DFT (PBEsol) predicts that ordered Ga<sub>0.75</sub>In<sub>0.25</sub>N in R-3m (at 20 GPa) has a volume of 9.4 Å^3/atom.
DFT (PBE) predicts that RbPbI<sub>2</sub>Br in P4/mmm (at 3 GPa) has a hole conductivity effective mass (directional harmonic mean) of 0.090 m0.
PBE+U gives EuPt<sub>8</sub>NiAl<sub>2</sub> in I4<sub>1</sub>/amd a volume of 16.7 Å^3/atom.
WC predicts that Sc<sub>2</sub>GaN<sub>3</sub> in P-3m1 (at 3 GPa) has a theoretical minimum direct energy gap of 1.956 eV.